First-principles data

Task: estimate the PBEsol at r2SCAN's lattice result for a complex of O at the P position and N at the P position (O_{P}–N_{P}) in cubic InP (space group F-43m, No. 216) (charge +1, Cs symmetry, local vibrational mode: the 2nd highest of 6) (remark: the structure may be metastable in r2SCAN).
Answer: harmonic wavenumber (64-site cell, one k-point) 420 cm-1

Q: What does r2SCAN+rVV10 give for the band of the O-H stretch of hydrogen-bonded OH bonded to Hf and Si (one mode per cell) at the reacting site before the step O-HfI3* + H → O-HfI2* + HI (earlier: HfI4 binds at O-H and loses I as HI) on (101) surface of α-cristobalite SiO2 with 4.9 Q³ silanols/nm² (slab model with a cell area of 1.6 nm²) (remark: such values missed their lab check in r2SCAN+rVV10)?
A: The harmonic wavenumber is 3491 cm-1 and the harmonic wavenumber with D in place of H is 2543 cm-1.

Q: What does GGA-PBEsol give for the band of the bend of SiH bonded to Ge and two Si (mixed with the bend of SiH bonded to three Si; 2 modes per cell) beside the reacting site before the step SiH2Cl2(g) → SiH2Cl* + Cl* (at two bonded surface atoms (bare Si and bare Ge)) on (110)-oriented silicon with hydrogen surface termination outside the reaction site (slab model with a cell area of 1.3 nm²)?
A: The harmonic wavenumber (intensity-weighted mean) is 578 cm-1.

Task: estimate the HSE06 at r2SCAN's lattice result for a complex of a F interstitial defect and O at the N position (F_{i}–O_{N}) in hexagonal GaN (charge 0, Cs symmetry, local vibrational mode: the highest of 5, mostly of atoms other than the defect's O and F) (remark: may lie within the host's longitudinal optical band).
Answer: harmonic wavenumber (72-site cell, one k-point) 772 cm-1

Q: What does GGA-PBEsol give for the band of the O-H stretch of hydrogen-bonded OH bonded to two Zn (one mode per cell) at the reacting site before the step O-H* + O-SiH2(NHtBu)* → (O)2SiH2* + tBuNH2 (earlier: SiH2(NHtBu)2 binds at O-H and loses NHtBu as tBuNH2) on amorphous InGaZnO4 surface model (OH coverage = 6.9 nm⁻²) (slab model with a cell area of 1.2 nm²) (remark: such values missed their lab check in r2SCAN+rVV10; one small patch, and a learned potential made the glass)?
A: The harmonic wavenumber is 3456 cm-1.

Q: What does RPBE at r2SCAN's lattice give for a complex of Si at the Y position and Si at the Y position (Si_{Y}–Si_{Y}) in cubic Y2O3 (charge +2, C1 symmetry, local vibrational mode: the 2nd highest of 8) (remark: its lab check passed, but had no case like this)?
A: The harmonic wavenumber is 797 cm-1.

Q: What does r2SCAN+rVV10 give for the band of the symmetric Mo-N stretch of NH2 bonded to two Mo (one mode per cell) at the reacting site after the step NH3 → NH2* + H* (NH3 dissociates at a bond to H) on Mo(110)-(2×1)-O surface, 0.5 ML O in threefold hollows (slab model with a cell area of 1.1 nm²) (remark: such values missed their lab check in r2SCAN+rVV10; the product may have lower forms)?
A: The harmonic wavenumber is 517 cm-1 and the harmonic wavenumber with D in place of H is 489 cm-1.

Q: What does HSE give for N on S's site next to Re on Mo's site in 2H-MoS2 (space group P63/mmc) (2H polytype, at the measured lattice, charge 0, Cs symmetry, local vibrational mode: the 2nd highest of 4)?
A: The harmonic wavenumber is 568 cm-1.

Q: What does r²SCAN give for B on Si's site in Si2N2O (space group Cmc21) (charge +1, C1 symmetry, local vibrational mode: the highest of 3, in a phonon gap) (remark: its lab check passed, but had no case like this)?
A: The harmonic wavenumber is 851 cm-1 and the harmonic wavenumber (¹⁰B in place of ¹¹B at the defect's B) is 859 cm-1.

Q: What does rev-vdW-DF2 give for the band of the bend of NH bonded to C and two Co (the 3rd highest in wavenumber of 3 such; one mode per cell) at the reacting site after the step aniline → NHPh* + H* (aniline dissociates at a bond to H) on bare Co(0001) (0.8 nm² cell) (remark: such values missed their lab check in r2SCAN+rVV10; the product may have lower forms)?
A: The harmonic wavenumber is 636 cm-1.

Q: What does rev-vdW-DF2 give for the band of the symmetric Mo-O stretch of O bonded to Mo (one mode per cell) at the reacting site after the step O-H* + MoO2Cl2 → O-MoO2Cl* + HCl on fully OH-covered Si-face 4H-SiC(0001) surface (one OH on each surface Si) (slab model with a cell area of 1.0 nm²) (remark: an idealized termination; the product may have lower forms)?
A: The harmonic wavenumber is 992 cm-1.

Task: estimate the r2SCAN+rVV10 result for the band of the Si-O stretch of O bonded to two Al and Si (one mode per cell) at the reacting site after the step O-H* + O-SiMe2(NMe2)* → (O)2SiMe2* + HNMe2 (earlier: SiMe2(NMe2)2 binds at O-H and loses NMe2 as HNMe2) on hydroxyl-covered (0001) face of alpha-Al2O3 with 15.3 bridged OH groups/nm² (slab model with a cell area of 1.4 nm²) (remark: such values missed their lab check in r2SCAN+rVV10; the product may have lower forms).
Answer: harmonic wavenumber 990 cm-1 and harmonic wavenumber with D in place of H 968 cm-1